DFT results

[r2SCAN] MgCoNiSn in F-43m: shear modulus = 71.4 GPa, Young's modulus = 178 GPa, Poisson ratio = 0.25, density = 7.51 g/cm³, hydrostatic bulk modulus = 119 GPa, universal anisotropy index = 0.72
[r²SCAN+rVV10] CsLiZrSe3 in P21/m, no. 11: quadrupole coupling size (Li) = 0.019 MHz, highest NQR line (Li) = 0.011 MHz, field gradient Vzz (Zr) = -3.87 ×10²¹ V/m², field gradient's asymmetry (Zr) = 0.30, quadrupole coupling size (Zr) = 16.5 MHz, highest NQR line (Zr) = 4.85 MHz
[r2SCAN] SrCaB5O9Cl·H2O in P1: hole mass (at 16° from [1−1−1]) = 2.0 m_e, hole mass (at 19° from [11−1]) = 8.1 m_e, hole mass (at 23° from [1−11]) = 27 m_e
[r²SCAN+rVV10] CaEuPBr in R3m, no. 160: magnetisation = 0.74 T, spin polarisation at Fermi level = 99 %
[r²SCAN shifted to the HSE06 gap] SrCu2Se2 in Fddd, no. 70: refractive index at long wavelengths = 2.78, electronic permittivity = 7.71, refractive index at 589 nm = 3.14, birefringence at long wavelengths = 0.176, birefringence at 589 nm = 0.358, onset of direct absorption at 1 per μm = 1.70 eV
[r²SCAN+rVV10] Ba2La3Te6 in C2/m, no. 12: mean Bader charge (Ba) = 1.37 e, mean Bader charge (La) = 1.70 e, mean Bader charge (Te) = -1.30 e
[r2SCAN] Ir2CuAl8 in Immm, no. 71: wavelength (dip in reflectance) = 740 nm, reflectance (dip in reflectance) = 53 %
[r2SCAN] CaGe(PO4)2 in C2/c, no. 15: bulk modulus = 92 GPa